r²SCAN predicts that K3CsAs2O5 [Cm] has an electrons per atom (filled shells, As 4p) of 1.9, a band centre from the valence band top (filled shells, As 4p) of -3.58 eV, an electrons per atom (filled shells, O 2p) of 5.1 and a band centre from the valence band top (filled shells, O 2p) of -2.42 eV.

r2SCAN+rVV10 gives BaSnSiS4 [P21/m] a volume of 25 Å³/atom.

r²SCAN predicts that AuYSrS3 [P2_1/m] has an electron mass (along b) of 0.25 m_e, an electron mass (at 19° from a) of 0.37 m_e and an electron mass (at 19° from the normal to the ab plane) of 1.3 m_e.

HSE predicts that Rb2CsBP2 [C2/c] has a theoretical band gap of 2.4 eV.

r²SCAN predicts that Hf6CuC4 [Cmcm] has a nearest neighbours (Hf–C) of 2.24 Å and a nearest neighbours (Hf–Cu) of 2.61 Å.

r2SCAN+rVV10 predicts that C10H12O4N2 [P-1] has a mean Bader basin volume (C) of 8.5 Å³, a mean Bader basin volume (H) of 5.0 Å³, a mean Bader basin volume (O) of 15.0 Å³ and a mean Bader basin volume (N) of 16.0 Å³.

r²SCAN gives NpTeO6 [R-3] a mean electron mass of 1.60 m_e.

r2SCAN+rVV10 predicts that C24H38N8O8 [P-1] has a nearest neighbours (H–O) of 0.98 Å, a nearest neighbours (H–N) of 1.03 Å, a nearest neighbours (C–H) of 1.08 Å, a nearest neighbours (C–O) of 1.26 Å, a nearest neighbours (C–N) of 1.33 Å and a nearest neighbours (C–C) of 1.36 Å.

r²SCAN gives NbW4 [C2/m] a permittivity at 633 nm (ε1) of -2.4 and a permittivity at 633 nm (ε2) of 24.

r2SCAN+rVV10 predicts that C9H10N4O4 [P-1] has a mean electron mass of 4.10 m_e.

r²SCAN gives In3Cu2Y2 [C2/m] an interband ε2 (3 eV) of 11 and an interband ε2 (5 eV) of 7.5.

r2SCAN+U predicts that Ni5SnO10B2 [Pnma] has an energy of formation of -1.8 eV/atom.